First-principles data

Within r²SCAN, the (010) 180° DW in polar Pca21-phase HfO2 (with the tetragonal pattern reversed and the polar layers in register, which is locally Pbca, strained across the polar axis by +3% along a and 0% along b) (remark: not checked against measurements) is found to have a wall energy of 28.2 mJ/m², a wall-migration barrier for the entire wall advancing one step, each O staying in its own cation tetrahedron of 710.5 mJ/m² and a polarization jump across the domain wall, O kept within its cation tetrahedron of 87.3 μC/cm2.

Within r2SCAN+rVV10, the 180° domain wall parallel to (10-10) in InN (wurtzite, P6_3mc) ((10-10) inversion domain boundary, IDB* structure, ε_xx = ε_yy = +2% with z ∥ c) (remark: not checked against measurements; one structure has almost no gap) is found to have a wall energy of 200 mJ/m² and an activation energy per unit area for moving the entire domain wall one step of 280.9 mJ/m².

the 180° domain wall on (010) in polar orthorhombic (Pca21) Hf0.750Ce0.250O2 (with the tetragonal pattern reversed and the polar layers in register, which is locally Pbca, one random arrangement of 168 sites) was studied in LDA on r2SCAN+rVV10 geometries (remark: not checked against measurements), where its wall energy equals -15 mJ/m² and its mean barrier for the wall to move one step, held flat (with oxygen crossing the cation plane) equals 377 mJ/m².

the 180° domain wall on (11-20) in wurtzite MgSe (the armchair inversion boundary, at +3% biaxial strain across the polar axis) was studied in HSE06 on r2SCAN+rVV10 geometries (remark: not checked against measurements), where its wall energy equals 60.8 mJ/m² and its activation energy per unit area for moving the entire domain wall one step equals 66.8 mJ/m².

Within PBEsol, the 180° domain wall on (110) in polar orthorhombic (Pca21) Hf0.75Zr0.25O2 (a twin that exchanges a and b, by the operation (b,a,-c), cations ordered with one Zr in each 12-atom cell) (remark: not checked against measurements) is found to have a wall energy of 505.7 mJ/m², a wall-migration barrier for the entire wall advancing one step, each O staying in its own cation tetrahedron of 85.0 mJ/m² and a polarization jump across the domain wall, O kept within its cation tetrahedron of 108.8 μC/cm2.

the 180° domain wall parallel to (10-10) in Al0.741Mg0.130Zr0.130N (wurtzite, P6_3mc) (zigzag inversion domain wall IDB*, one random distribution of the alloying elements, 216 sites in the model) was studied in r2SCAN+rVV10 (remark: not checked against measurements), where its wall energy equals 170 mJ/m² and its mean barrier for uniform one-step translation of the domain wall without kinks or nuclei equals 339 mJ/m².

the 180-degree domain wall lying in the (100) plane of tetragonal PbTi0.833Zr0.167O3 (a random 180-site arrangement, no configurational averaging) was studied in r2SCAN+rVV10 (remark: not checked against measurements; the walls aren't all flat), where its wall energy equals 178 mJ/m² and its mean barrier for uniform one-step translation of the domain wall without kinks or nuclei equals 78 mJ/m².

the 180° domain wall parallel to (11-20) in Al0.250In0.750N (wurtzite, P6_3mc) (armchair inversion domain wall, one random 240-site supercell) was studied in PBEsol on r2SCAN+rVV10 geometries (remark: not checked against measurements), where its wall energy equals 251 mJ/m² and its mean barrier for uniform one-step translation of the domain wall without kinks or nuclei equals 253 mJ/m².

the 180-degree domain wall lying in the (100) plane of tetragonal BaTiO3 (-2% in-plane biaxial strain, polar axis out of plane) was studied in r2SCAN+rVV10 (remark: not checked against measurements), where its wall energy equals 21.2 mJ/m², its activation energy per unit area for moving the entire domain wall one step equals 99.9 mJ/m², its E_c for barrierless motion of the whole domain wall (0 K) equals 6.1 MV/cm, its polarization difference across the domain wall equals 92.3 μC/cm2, its expansion normal to the domain wall equals 1 pm and its largest Bloch-like polar displacement in the wall equals 0.000 Å.

Within r²SCAN, the (110) 180° DW in polar Pca21-phase Hf0.5Zr0.5O2 (with the tetragonal pattern reversed and the polar layers in register, cations ordered in planes that alternate along a) (remark: not checked against measurements) is found to have a wall energy of 161.1 mJ/m², an E_b for moving the whole wall by one step via oxygen crossing the cation plane of 65.6 mJ/m² and a wall polarization change ΔP, with oxygen crossing the cation layer of 137.1 μC/cm2.

the (010) 180° DW in polar Pca21-phase Hf0.917La0.042Ta0.042O2 (tetragonal order parameter not reversed, polar layers in phase, one randomly generated arrangement with 216 sites) was studied in r2SCAN+rVV10 (remark: not checked against measurements; a layer may have turned towards the monoclinic phase), where its wall energy equals 370 mJ/m².

Within PBEsol, the 180° domain wall parallel to (10-10) in ZnO (wurtzite, P6_3mc) ((10-10) inversion domain boundary, IDB* structure, ε_xx = ε_yy = +2% with z ∥ c) (remark: not checked against measurements) is found to have a wall energy of 139.9 mJ/m², an activation energy per unit area for moving the entire domain wall one step of 171.5 mJ/m² and a polarization difference across the domain wall of 153.9 μC/cm2.

the 180° domain wall on (11-20) in R3c LiTaO3 (Y-wall, c-plane biaxial strain -3%) was studied in LDA on r2SCAN+rVV10 geometries (remark: not checked against measurements), where its wall energy equals 81 mJ/m² and its activation energy per unit area for moving the entire domain wall one step equals 57.7 mJ/m².

the 180° domain wall parallel to (11-20) in Al0.417In0.583N (wurtzite, P6_3mc) (armchair inversion domain wall, one random 240-site supercell) was studied in HSE06 on r2SCAN+rVV10 geometries (remark: not checked against measurements), where its wall energy equals 273 mJ/m² and its mean barrier for uniform one-step translation of the domain wall without kinks or nuclei equals 289 mJ/m².

the (110) 180° DW in polar Pca21-phase Zr0.75Hf0.25O2 (with the tetragonal pattern kept and the polar layers in register, cations ordered with one Hf in each 12-atom cell) was studied in r²SCAN (remark: not checked against measurements), where its wall energy equals 293.4 mJ/m², its wall-migration barrier for the entire wall advancing one step, each O staying in its own cation tetrahedron equals 49.1 mJ/m² and its polarization jump across the domain wall, O kept within its cation tetrahedron equals 103.6 μC/cm2.

the 180° domain wall on (11-20) in wurtzite Zn0.583Mg0.417O (the armchair inversion boundary, one random arrangement of 240 sites) was studied in r2SCAN+rVV10 (remark: not checked against measurements), where its wall energy equals 192 mJ/m² and its mean barrier for uniform one-step translation of the domain wall without kinks or nuclei equals 129 mJ/m².

Within HSE06 on r2SCAN+rVV10 geometries, the (010) 180° DW in polar Pca21-phase Hf0.929Ce0.071O2 (opposite tetragonal pattern on the two sides, polar layers in registry, local Pbca structure, one random alloy configuration, 168-site supercell) (remark: not checked against measurements) is found to have a wall energy of -17 mJ/m² and a mean barrier for the wall to move one step, held flat (with oxygen crossing the cation plane) of 298 mJ/m².

Within HSE06 on r2SCAN+rVV10 geometries, the (010) 180° DW in polar Pca21-phase Hf0.750Zr0.250O2 (opposite tetragonal pattern on the two sides, polar layers in registry, local Pbca structure, one random alloy configuration, 168-site supercell) (remark: not checked against measurements) is found to have a wall energy of -12 mJ/m² and a mean barrier for the wall to move one step, held flat (with oxygen crossing the cation plane) of 285 mJ/m².

the 180° domain wall parallel to (11-20) in AlN (wurtzite, P6_3mc) (armchair IDB, ε_11 = ε_22 = +1% (3 = polar axis)) was studied in PBEsol (remark: not checked against measurements), where its wall energy equals 278.3 mJ/m², its activation energy per unit area for moving the entire domain wall one step equals 249.2 mJ/m² and its polarization difference across the domain wall equals 257.5 μC/cm2.

Within r2SCAN+rVV10, the 180° domain wall parallel to (10-10) in Al0.917Lu0.083N (wurtzite, P6_3mc) (zigzag inversion domain wall IDB*, one random distribution of the alloying elements, 216 sites in the model) (remark: not checked against measurements) is found to have a wall energy of 207 mJ/m² and a mean barrier for uniform one-step translation of the domain wall without kinks or nuclei of 526 mJ/m².

Within HSE06 on r2SCAN+rVV10 geometries, the (010) 180° DW in polar Pca21-phase ZrO2 (-1% biaxial strain orthogonal to the polarization axis, tetragonal pattern maintained and polar layers in register) (remark: not checked against measurements) is found to have a wall energy of 296 mJ/m² and a wall-migration barrier for the entire wall advancing one step, each O staying in its own cation tetrahedron of 31.7 mJ/m².

the 180° domain wall on (10-10) in wurtzite Al0.833Sc0.083Ga0.083N (the zigzag inversion boundary IDB*, one random arrangement of 216 sites) was studied in HSE06 on r2SCAN+rVV10 geometries (remark: not checked against measurements), where its wall energy equals 228 mJ/m² and its mean barrier for uniform one-step translation of the domain wall without kinks or nuclei equals 519 mJ/m².

the 180° domain wall parallel to (10-10) in Al0.917B0.083N (wurtzite, P6_3mc) (zigzag inversion domain wall IDB*, one random distribution of the alloying elements, 216 sites in the model) was studied in PBEsol on r2SCAN+rVV10 geometries (remark: not checked against measurements), where its wall energy equals 241 mJ/m² and its mean barrier for uniform one-step translation of the domain wall without kinks or nuclei equals 471 mJ/m².

the 180° domain wall parallel to (11-20) in BeO (wurtzite, P6_3mc) (armchair IDB, ε_11 = ε_22 = -4% (3 = polar axis)) was studied in r²SCAN (remark: not checked against measurements), where its wall energy equals 293.1 mJ/m², its activation energy per unit area for moving the entire domain wall one step equals 382.0 mJ/m² and its polarization difference across the domain wall equals 274.1 μC/cm2.